DFT results

| Crystal | Space group | Theory | Calculated band gap [eV] |
|---|---|---|---|
| CdGaLiS2Se8Zn7 | P2/m | hybrid DFT (HSE06) | 1.97 |
| Al16He | Im-3m | DFT (r2SCAN) | 0.00 |
| ClGaMgS3Zn | P2_1/c | hybrid DFT (HSE06) | 3.92 |
| calcium titanium tin oxide (CaTi4Sn3O12) | P-1 | DFT (PBEsol) | 1.48 |